Computed values

PBEsol + Landauer transport run on C at the asymmetric 33.6° grain boundary (-2 -13 5)/(-3 -3 2) (Σ33) in bcc Mo, minimum-energy arrangement found, solute density 2.86 atoms nm⁻² (remark: the same calculation in r2SCAN missed its lab check on pure metals' clean boundaries; a lower structure may exist) finished: added area-specific resistance vs. the undoped boundary = 0.163 fΩ m², Sharvin-corrected specific resistance = 0.976 fΩ m², ⟨R⟩ for electrons impinging from the (-2 -13 5) grain = 55.4 %, ⟨R⟩ for electrons impinging from the (-3 -3 2) grain = 54.7 %, Landauer conductance divided by cross-sectional area = 0.5640 ×10¹⁵ S/m²
LAK + Landauer transport run on H at the (3 -4 0)/(2 -11 10) Σ75 asymmetric GB (52.2°) of fcc Cu, minimum-energy arrangement found, solute density 2.09 atoms nm⁻² (remark: the same calculation in r2SCAN missed its lab check on pure metals' clean boundaries; the solute changed the boundary's structure; may depend on the cell's size; may not be converged) finished: added area-specific resistance vs. the undoped boundary = 0.030 fΩ m², Sharvin-corrected specific resistance = 0.232 fΩ m², mean electron reflectivity = 21.3 %, Landauer conductance divided by cross-sectional area = 0.9181 ×10¹⁵ S/m²